Calculated properties

splitting of surface-bound SiF4 into surface-bound SiF3 and one fluorine adatom on the nickel/silicon-terminated (010) face of NiSi (b the shortest axis, c the longest)
functional: optB88-vdW//rev-vdW-DF2
remark: the same calculation in rev-vdW-DF2 missed its lab check
Ea from the adsorbed reactant: 0.73 eV
ETS relative to the gas-phase reactant: 0.46 eV

Ir (Fm-3m, No. 225), free-standing 1.78 nm thick (111) film, slab of 8 atomic layers, ordered O adlayer (7.8 atoms/nm²) on the top surface, 300 K, transport along [1-21]
functional: PBEsol + non-self-consistent spin-orbit coupling on rescaled r2SCAN geometries
remark: not checked against measurements
width-normalised ballistic conductance for a chemical potential shift of -0.2 eV: 32.0 G₀/nm
width-normalised ballistic conductance for a chemical potential shift of -0.1 eV: 31.3 G₀/nm
width-normalised ballistic conductance for a chemical potential shift of +0.1 eV: 30.5 G₀/nm
width-normalised ballistic conductance for a chemical potential shift of +0.2 eV: 30.7 G₀/nm

Ruddlesden-Popper Ca3Ti2O7, (001) film at 0% biaxial strain, space group Cmc21, the ideal Ruddlesden-Popper cell's axes a ≤ b
functional: PBEsol on r2SCAN+rVV10 geometries
remark: not checked against measurements
average calcium Born charge along a: 2.38 e
mean Born effective charge Z*bb of Ca: 2.38 e
average Born effective charge of Ca along the c axis: 2.62 e
average titanium Born charge along a: 6.76 e
mean Born effective charge Z*bb of Ti: 6.76 e
average Born effective charge of Ti along the c axis: 5.78 e

gas-phase reaction Ge(NH2)2(NMe2)2 → Ge(NH2)2(NMe2) + NMe2
functional: PBE0-D3(BJ)
remark: not checked against measurements
bond-breaking enthalpy at 298 K: 288.1 kJ/mol
ΔS of reaction at T = 298 K and p = 1 bar: 206 J/(mol K)